At the ωB97M-V//ωB97X-D3(BJ) level, the gas-phase dissociative electron attachment e⁻ + WO(NMe2) → W(NMe2)⁻ + O (remark: not checked against measurements) shows a 0 K thermochemical threshold energy of 6.72 eV.

At the B2GP-PLYP-D3(BJ)//ωB97X-D3(BJ) level, Cl⁻ formation from gaseous RhCl(PF₃) by electron-induced ion-pair dissociation, leaving Rh(PF₃)⁺ (remark: not checked against measurements; a ground state's spin is unsure) shows a 0 K thermochemical threshold energy of 7.44 eV.

At the B2GP-PLYP-D3(BJ)//ωB97X-D3(BJ) level, the gas-phase dissociative ionization e⁻ + TaCpCl4 → TaCl4⁺ + Cp + 2 e⁻ (remark: not checked against measurements) shows a 0 K thermochemical threshold energy of 10.23 eV.

According to B2GP-PLYP-D3(BJ)//ωB97X-D3(BJ), the gas-phase ion-pair formation e⁻ + SbHMe → SbH⁻ + CH3⁺ + e⁻ (remark: not checked against measurements) has a 0 K thermochemical threshold energy of 10.75 eV.

At the ωB97M-V//ωB97X-D3(BJ) level, the gas-phase ion-pair formation e⁻ + Zn(OH)(iPr-amd) → Zn(iPr-amd)⁺ + OH⁻ + e⁻ (iPr-amd: N,N'-diisopropylacetamidinato) (remark: not checked against measurements) shows a 0 K thermochemical threshold energy of 8.94 eV.

At the r2SCAN-D4//ωB97X-D3(BJ) level, the gas-phase dissociative ionization e⁻ + MoCpH2 → MoCpH⁺ + H + 2 e⁻ (remark: not checked against measurements) shows a 0 K thermochemical threshold energy of 9.08 eV.

At the B2GP-PLYP-D3(BJ)//ωB97X-D3(BJ) level, the gas-phase dissociative ionization e⁻ + Rh(thd)(CO) → Rh(CO) + thd⁺ (rearranged) + 2 e⁻ (thd: 2,2,6,6-tetramethyl-3,5-heptanedionato) (remark: not checked against measurements) shows a 0 K thermochemical threshold energy of 9.57 eV.

According to PBE0-D3(BJ)//ωB97X-D3(BJ), the gas-phase dissociative electron attachment e⁻ + AsMe3 → AsMe2⁻ + CH3 (remark: not checked against measurements) has a 0 K thermochemical threshold energy of 2.12 eV.

At the r2SCAN-D4//ωB97X-D3(BJ) level, the loss of H⁻ from ZrHF₃ on gas-phase electron attachment to leave neutral ZrF₃ (remark: not checked against measurements) shows a 0 K thermochemical threshold energy of 2.36 eV.

According to ωB97M-V//ωB97X-D3(BJ), the gas-phase dissociative ionization e⁻ + GaMe2(acac) → GaMe(acac) + CH3⁺ + 2 e⁻ (acac: acetylacetonato) (remark: not checked against measurements) has a 0 K thermochemical threshold energy of 13.12 eV.

According to PBE0-D3(BJ)//ωB97X-D3(BJ), the gas-phase dissociative ionization e⁻ + WClBr → WBr + Cl⁺ + 2 e⁻ (remark: not checked against measurements; a ground state's spin is unsure) has a 0 K thermochemical threshold energy of 17.46 eV.

According to ωB97M-V//ωB97X-D3(BJ), gas-phase Cl⁺ formation via e⁻ + MoCl → Mo + Cl⁺ + 2e⁻ (remark: not checked against measurements) has a 0 K thermochemical threshold energy of 16.83 eV.